| Formula | Symmetry | Method | Result |
|---|---|---|---|
| Sc2RuZn3 | P63/mmc | r²SCAN | CIELAB lightness L* 80; CIELAB a* 0.00; colour coordinate b* 1; colour coordinate C* (CIELAB) 1 |
| monoclinic Tl₂(SeH)Cl | P2₁/m | r²SCAN+rVV10 shifted to the HSE06 gap | refractive index at 589 nm at 4° to the c axis 2.59; refractive index n for 589 nm light polarised nearly normal to the b–c plane 2.90; b-axis refractive index at 589 nm 2.96 |
| C12H21NO | P-1 | r²SCAN+rVV10 shifted to the HSE06 gap | RI (long-wavelength limit) 1.59; optical dielectric constant 2.51; index of refraction n for 589 nm light 1.60; long-wavelength Δn 0.078; Δn at 589 nm 0.083; Abbe number 68 |
| tetragonal Ti₃Nb | I4/mmm | r²SCAN | Ti 3d projected DOS at the Fermi level (states/eV per Ti atom) 1.00; Nb 4d projected DOS at the Fermi level (states/eV per Nb atom) 0.86 |